First-principles data

| compound | symmetry | system | functional | result |
|---|---|---|---|---|
| Ru3Pt | P63/mmc | Mn substituting for Ru, 8.33% Mn | PBEsol+DMFT | largest lasting magnetic moment of any d shell in the paramagnetic regime 2.616 μB; highest instantaneous on-site magnetic moment of the d electrons 3.115 μB |
| Mg2In3 | R-3m | - | PET-MAD-S 1.6 (machine-learned potential) | cell volume per atom 23 A^3/atom |
| Hf2CrB6 | P6/mmm | (10-10) surface, 13.8 Å film | GGA-PBEsol | E_vac − EF 4.4 eV |
| monoclinic Sn3Si3N8 | C2, monoclinic | neutral missing Sn atom (site 2 of 2), 28-atom cell, from the pure elements | r²SCAN | defect formation enthalpy ΔHf 7.4 eV |
| tetragonal PtPd2Al | I4/mcm, tetragonal | (101) face, 8.9 Å film | r2SCAN+SOC | E_vac − EF 4.9 eV |
| tetragonal Ba2LaTi2O7 | I4/mmm, tetragonal | neutral missing Ti atom, 24-atom cell | GGA-PBEsol | average DOS within approximately ±0.4 eV of the Fermi level 0.510 states/eV per atom |
| monoclinic In5GaP6 | C2, monoclinic | (100) face, 6.2 Å film | GGA-PBEsol | surface energy γ 0.8 J m⁻² |
| hexagonal Mg3CuAl3Ge2 | P-62m, hexagonal | (10-10) face, 5.8 Å film | DFT-LDA | average DOS within approximately ±0.2 eV of the Fermi level 0.569 states/eV per atom |